At the LC-ωPBE-D3(BJ)/SMD//B3LYP-D4 level, the aqueous cleavage of the Si-C bond of SiF3-CH(SiH3)2 (a cluster model of SiC or SiCO) by OH⁻ (3 further explicit waters, etchant at 1 mol/L, associative path) (remark: this method missed its lab check; the change with temperature is unreliable) shows a log10 of the Eyring rate per bond in s⁻¹ (80 °C, 1 mol/L of etchant) of -7.6.